DFT results

Q: What does GGA-PBEsol give for TiIrP (F-43m)?
A: The hole mass (harmonic mean over directions) is 0.500 m_e, the shear modulus (Hill average) is 71.24 GPa, the Young's modulus (Hill average) is 191.4 GPa, the elastic constant C11 is 267.6 GPa and the elastic constant C12 is 170.8 GPa.

Task: estimate the r²SCAN result for CsHSe (P21/m).
Answer: hole mass (harmonic mean over directions) 1.039 m_e

Task: estimate the DFT-LDA result for LiBeAs (P63mc).
Answer: hole mass (harmonic mean over directions) 0.221 m_e

Task: estimate the HSE result for BeZn4Se4Te (Cm) (remark: doubtful).
Answer: hole mass (harmonic mean over directions) 0.447 m_e

Task: estimate the vdW-DF-cx result for RbCuS (P63/mmc).
Answer: hole mass (harmonic mean over directions) 0.292 m_e

Task: estimate the MVS result for CaAl2O4 (P6322) (remark: doubtful).
Answer: hole mass (harmonic mean over directions) 2.062 m_e

Q: What does PBEsol+D3(BJ) give for Ba3S2Te (P-3m1)?
A: The hole mass (harmonic mean over directions) is 0.517 m_e, the shear modulus (Hill average) is 24.66 GPa, the Young's modulus (Hill average) is 62.46 GPa, the elastic constant C11 is 75.49 GPa and the elastic constant C12 is 23.78 GPa.

Q: What does AK13 give for Cd2SnGeN4 (I-4)?
A: The hole mass (harmonic mean over directions) is 0.328 m_e.

Q: What does r²SCAN give for Zn5S2Se2Te (R3m)?
A: The hole mass (harmonic mean over directions) is 0.322 m_e.

Q: What does r2SCAN+D3(BJ) give for Mg3CdHg2Se2Te4 (P1) (remark: doubtful)?
A: The hole mass (harmonic mean over directions) is 0.594 m_e.

Q: What does HISS give for CdHgSeS (Cc)?
A: The hole mass (harmonic mean over directions) is 0.278 m_e and the energy of mixing from CdHgSe2 and CdHgS2 in the I-42d structure is 3.433 meV/atom.

Task: estimate the r2SCAN+D3(BJ)-ATM result for K2YTlI6 (R3).
Answer: hole mass (harmonic mean over directions) 1.458 m_e